Simulation summary

Crystal & Symmetry & Case & Functional & Remark & Result \\
\hline
Si dangling-bond defect backed by Ge, O and Si, one each, near the interface of HfO2/SiO2 on Si0.75Ge0.25(001) strained to Si & - & 0.6 Å into the Si0.75Ge0.25 from interface 1, the upper (001) face of Si0.75Ge0.25 against SiO2, total charge +1, reaction: Si-H → bare Si + H on a nearby anion & DFT-r2SCAN & one path at one site in one model; the same calculation in HSE06 missed its lab check & ΔETS vs. neutral passivated site and a hole at the Si0.75Ge0.25 valence band maximum 2.47 eV \\
the gas-phase ligand exchange Al(CH3)F2 + Al(CH3)3 → Al(CH3)2F + Al(CH3)2F & - & - & ωB97X-D3(BJ) & - & length of the reacting Al–F bond in the first reactant 1.65 Å; BO_Mayer(Al–F) of the reacting bond in reactant 1 1.10; atomic charge of Al in the first reactant from Hirshfeld population analysis 0.73 e; r(Al-C) for the reacting bond of reactant 2 1.96 Å; Mayer bond order of the second reactant's reacting aluminum–carbon bond 1.05; Hirshfeld charge of the aluminum atom in the second reactant 0.59 e \\
cubic Dy2O3 & - & Pt in an interstitial position (Pt_{i}) & DFT-HSE06 & a lower state may be missing; spin-orbit coupling matters here, and is left out; less sure for a partly filled d or f shell; the host's gap may be too narrow; this method missed its lab check & charge-state transition level (2+/0) referenced to the VBM 2.46 eV; charge-state transition level (2+/0) under the CBM 3.00 eV; charge-state transition level (0/2-) referenced to the VBM 3.95 eV; charge-state transition level (0/2-) under the CBM 1.51 eV \\
bare CoSi2(111), ending in a Si-Co-Si trilayer & - & surface Si atom (bonded to 3 Co and 2 Si, and to Cl and W of the adsorbate; level with the adsorbate-free surface's top heavy atom; one of 2 alike) beside intact adsorbed WCl5, coverage 0.91 per nm² & r2SCAN+rVV10 & may be in another magnetic state; at best metastable, as a reacted form is lower & length of the shortest silicon–cobalt bond 2.24 Å; max. Si-Co bond distance 2.29 Å; shortest Si-Si bond distance 2.58 Å; maximum bond distance r_max(Si–Si) 2.59 Å; Si–Cl bond length to the adsorbate 2.27 Å; Si–W bond length to the adsorbate 2.87 Å \\
amorphous oxide of In and Zn in the atomic ratio 1:5 & - & H atom (neighbours Zn at 1.67 Å (which has 3 O), Zn at 1.69 Å (3 O); nearest O at 2.57 and 2.61 Å) at an O vacancy holding one H (charge +1; as H on metal; the missing O was bonded to 4 Zn; nearest metals Zn at 1.9 Å, Zn at 2.0 Å, Zn at 2.2 Å, Zn at 2.3 Å and Zn at 2.7 Å) & HSE06 on r2SCAN geometries & such values missed their lab check, which had only other elements; a learned potential made the glass & C_Q (e²qQ/h) of ²H 0.058 MHz; EFG asymmetry parameter η 0.59 \\
hexagonal La2O3 & P-3m1 & Cr substituting for La (Cr_{La}), charge 0, spin 3/2, about Cs symmetry, nucleus: La with 7 O at 2.37 to 2.77 Å, 3.89 Å from the atom with the most spin, mean of 2 alike & DD-PBE0 on HSE06 geometries & - & N↑ − N↓ in the atom's Voronoi cell 0.004 electrons \\
GaAs(110) with OH and H coadsorbed one per site on all first-layer Ga and As atoms respectively & - & band of the Ga-O stretch of OH bonded to Ga (3 modes per cell) at the reacting site after the step O-H* + SiMe3(NMe2) → O-SiMe3* + HNMe2, 1.4 nm² surface cell & r2SCAN+rVV10 & the product may have lower forms & intensity-weighted centroid of the harmonic frequencies 623 1/cm; harmonic wavenumber with deuterium substituted for hydrogen 605 1/cm \\
monoclinic HfO2 & - & pair made of Ca substituting for Hf and S substituting for O (Ca_{Hf}–S_{O}), charge state 0, at the O site coordinated by 3 Hf at 2.04–2.14 Å & DFT-r2SCAN & such values missed their lab check & initial-state shift in O 1s core-electron binding energy (ΔCEBE) from its perfect-crystal value, for a single atom 1.8 Å from the defect center 1.80 eV; initial-state ΔEB(O 1s), defective minus perfect crystal, for a single atom 2.3 Å from the defect centre (lower signed value of 2 site types there) -0.37 eV; initial-state chemical shift of the oxygen 1s binding energy, referenced to the perfect lattice, for the atom with the higher value of 2 distinct kinds lying 2.3 Å from the centre of the defect -0.21 eV; initial-state shift in O 1s core-electron binding energy (ΔCEBE) from its perfect-crystal value, for a single atom 3.0 Å from the defect center -0.26 eV; initial-state ΔEB(O 1s), defective minus perfect crystal, for a single atom 3.2 Å from the defect centre (lower signed value of 2 site types there) -0.16 eV; initial-state chemical shift of the oxygen 1s binding energy, referenced to the perfect lattice, for the atom with the higher value of 2 distinct kinds lying 3.2 Å from the centre of the defect 0.15 eV \\
polar orthorhombic Hf0.5Zr0.5O2(111) thin film (space group Pca2_1) with rhodium (111) top and bottom electrodes shorted together & - & 6 cation planes thick, ordered alloy, fcc Rh strained to fit the film, abrupt single-domain model, polarization counted from cubic fluorite, with 1/2 O removed and 1/2 N added for each outermost cation at its top interface, polarized away from the top interface & LDA on r2SCAN+rVV10 geometries & not checked against measurements & out-of-plane electric field E_film (negative if opposed to the polarization P) 1.9 MV/cm \\
a 5-atom Co cluster on bare rutile TiO2(110) & - & unreacted with the surface & DFT-PBEsol & the same calculation in r2SCAN+rVV10 missed its lab check; depends on the slab's thickness & E_upright/heaped − E_flat -1.12 eV \\
bare Cu(111) surface & - & N atom (bonded to C and Mo, and to Cu of the surface) of intact adsorbed Mo(NtBu)2(NMe2)2, surface concentration Γ = 0.67 nm⁻² & r2SCAN+rVV10 & - & r(N-C) 1.47 Å; r(N-Mo) 1.80 Å; N–Cu bond length to the surface 2.22 Å; vertical position with respect to the top non-H surface atom prior to adsorption 2.6 Å \\
rhombohedral LaAlO3 & R-3c & pair made of Ca substituting for La and a vacant O site (Ca_{La}–Va_{O}), lowest-energy structure taken separately for each charge & DD-r2SCAN & rough, as the host's stress is far from linear; not checked against measurements & relaxation volume in charge state 0 -3.2 Å3 \\
gaseous Si(iBu)Cl3 & - & name: trichloro(isobutyl)silane & binary-encounter-Bethe (BEB) theory on G0W0 levels//ωB97X-D3(BJ) & not checked against measurements & electron-impact TICS at 100 eV 23.3 Å²; electron-impact TICS at 200 eV 18.1 Å²; electron-impact TICS at 500 eV 10.4 Å²; electron-impact TICS at 1000 eV 6.23 Å² \\
amorphous phase of In-Ga-Zn-O with 3:2:1 cation stoichiometry & - & O atom (bonded to 2 In and 2 Ga; 3.22 Å from the defect) at an O vacancy holding two H (charge 0; as two H on metals; the missing O was bonded to 1 In and 2 Ga; nearest metals Ga at 2.1 Å, In at 2.1 Å, Ga at 2.4 Å, Ga at 3.2 Å and In at 3.7 Å) & LAK on r2SCAN geometries & such values missed their lab check; a learned potential made the glass & oxygen-17 quadrupolar coupling C_Q 3.27 MHz \\
wurtzite AlN & P6_3mc & pair made of Li substituting for Al and Mg substituting for Al (Li_{Al}–Mg_{Al}), charge 0, spin 3/2, about Cs symmetry, nucleus: Al with 4 N at 1.86 to 1.89 Å, 1.86 Å from the atom with the most spin, mean of 2 alike & r2SCAN on HSE06 geometries & - & ²⁷Al nuclear quadrupole coupling constant (NQCC) 2.05 MHz; N↑ − N↓ in the atom's Voronoi cell -0.002 electrons \\
a single Ti adatom at a close-packed step of Ag(100) & - & - & transition-state theory on r2SCAN+rVV10 & this method missed its lab check on barriers; the adatom is metastable, as it's lower once it enters or rearranges the surface & per-path rate constant for hopping along the foot of the step at 25 °C 1.7e+07 s⁻¹; per-path rate constant for hopping along the foot of the step at 100 °C 2e+08 s⁻¹; per-path rate constant for hopping along the foot of the step at 250 °C 3.1e+09 s⁻¹; per-path rate constant for hopping along the foot of the step at 400 °C 1.5e+10 s⁻¹ \\
amorphous Ga-Zn oxide (Ga:Zn = 1:2) & - & Ga atom (with a share of the trapped electrons; neighbours O at 1.89, 1.93 and 1.96 Å; nearest metal Ga at 2.52 Å; 1.64 Å from the defect) at an O vacancy with one H 2.8 Å away (charge -1; as H on metal; the missing O was bonded to 3 Ga; the metals nearest to the vacant site are Ga at 1.5 Å, Ga at 1.6 Å, Ga at 2.5 Å, Zn at 3.3 Å and Zn at 3.7 Å) & DFT-r2SCAN & such values missed their lab check; a learned potential made the glass; metals trap two of the electrons, and in HSE06 such forms are almost never as stable as charge +1; the sign means little, as η is near 1 & C_Q(⁷¹Ga) 21.5 MHz; EFG asymmetry parameter η 0.99 \\
Zn2SnO4 (P4122) with F on 1.56% of the O sites (7.7×10²⁰ cm⁻³) & - & periodic array of neutral dopants, site beside 3 Zn and 1 Sn, at the undoped r2SCAN lattice, site symmetry 1, no spin-orbit coupling & LAK on r2SCAN geometries & the same calculation in HSE06 missed its lab check; another form is close in energy, and other methods may prefer it & optical effective mass along the c axis (undoped host, rigid bands, same electron concentration) 0.403 m0; optical effective mass perpendicular to the c axis (undoped host, rigid bands, same electron concentration) 0.398 m0 \\
a 5-atom Pt cluster on W(110), with half a layer of O in threefold hollows (2×1) & - & lowest heaped or upright form & r2SCAN+rVV10 & - & minimum Pt-Pt interatomic distance in the cluster 2.53 Å; shortest interatomic distance to W in the surface 2.52 Å; total Bader charge of the cluster -1.71 e; Hirshfeld-partitioned net spin moment on the supported cluster 0.6 Bohr magnetons; metal–support adhesion energy of the whole cluster, with the free cluster held in its adsorbed shape (positive if bound) 12.42 eV \\
hydroxylated bixbyite In2O3(111) with 3.4 bridging OH/nm² & - & reaction O-H* + Ga(NMe2)3 → O-Ga(NMe2)2* + HNMe2 (first ligand exchange), 1.78 nm² supercell & r2SCAN+rVV10 & the path is probably at a poor site & Ga-O bond length of the newly formed bond in the product 1.87 Å \\
Ti–O bond cleavage by F⁻ in the titanium silicate cluster model Ti(OSiH3)2(OH)-OSiH3 in aqueous solution & - & 3 additional explicit water molecules, 1 M etchant, pathway in which the metal first binds the incoming group & ωB97M-V/SMD//B3LYP-D4 & this method missed its lab check; the vibrations don't confirm a saddle; includes the metal's uptake of water; the metal may hold too few waters; forms with a further bridge, which can be much lower, were left out & Gibbs free energy of TS3 (Ti-O bond cleavage) relative to the separated reactants at 25 °C 20.9 kJ/mol \\
InF3 (01-12) & - & reaction In(THF)* + 3 F* → In vacancy + InF3(THF)(g) at a top In atom (originally bonded to 6 F), 1.17 nm² supercell & HSE06-D3(BJ)//r2SCAN+rVV10 & not checked against measurements & energy cost of releasing the etch product from the surface into the gas phase 4.56 eV \\
Al3Sc & Pm-3m & free-standing (110) nanofilm (thickness 1.3 nm), 9 atomic layers, Al-terminated on both sides, ordered F adlayer of 4.2 atoms/nm² on the top surface & RPBE on rescaled r2SCAN geometries & - & DOS(EF) normalised by the number of atoms in the conductor 0.442 states/(eV atom) \\
nitrogen diffusion along the Σ11 (113)[1-10] symmetric tilt grain boundary in face-centered cubic gold & - & - & RPBE & the same calculation in r2SCAN missed its lab check & barrier to interstitial diffusion of N along [1-10] 0.54 eV; barrier to interstitial diffusion of N along [33-2] 0.65 eV \\